With r²SCAN+rVV10, we obtain for C5H5ClN2 (space group P21/c) a chlorine electric field gradient (V_zz) of 33.2 ×10²¹ V/m², an EFG asymmetry (Cl) of 0.14, a magnitude of e²qQ/h at the Cl site of 65.5 MHz and a frequency of the uppermost Cl NQR line of 32.9 MHz. With DFT (r2SCAN), we obtain for Zr2CO (space group R-3m) an oxygen electric field gradient (V_zz) of -0.93 ×10²¹ V/m², an EFG asymmetry (O) of 0.00, a magnitude of e²qQ/h at the O site of 0.575 MHz and a frequency of the uppermost O NQR line of 0.173 MHz. With DFT (r2SCAN), we obtain for Cr2AlB6 (space group No. 191) a chromium electric field gradient (V_zz) of 1.40 ×10²¹ V/m², an EFG asymmetry (Cr) of 0.00, a magnitude of e²qQ/h at the Cr site of 5.07 MHz, a frequency of the uppermost Cr NQR line of 2.53 MHz, an aluminum electric field gradient (V_zz) of 0.28 ×10²¹ V/m² and an EFG asymmetry (Al) of 0.00. Calculations on Ru2Rh5Pt2 (space group P-1) with DFT (r2SCAN) yield a ruthenium electric field gradient (V_zz) of 1.53 ×10²¹ V/m², an EFG asymmetry (Ru) of 0.63, a magnitude of e²qQ/h at the Ru site of 17.0 MHz and a frequency of the uppermost Ru NQR line of 4.78 MHz.